{"formula": "Ag2HgGeS4", "sg": "I-42m", "case": "V_Ag[0]", "xc": "r2SCAN", "net magnetic moment of the vacancy supercell relative to the pristine supercell [Bohr magnetons]": 0.00}
{"formula": "CaLaCoNbO6", "sg": "Pc", "case": "V_O[0]", "xc": "r2SCAN", "net magnetic moment of the vacancy supercell relative to the pristine supercell [Bohr magnetons]": 0.93}
{"formula": "Fe17Ni12", "sg": "I-43m", "case": "V_Ni[0]", "xc": "r2SCAN", "net magnetic moment of the vacancy supercell relative to the pristine supercell [Bohr magnetons]": -0.11}
{"formula": "MgBeSi2N4", "sg": "I-4", "case": "neutral Si vacancy", "xc": "r2SCAN", "net magnetic moment of the vacancy supercell relative to the pristine supercell [Bohr magnetons]": 0.00}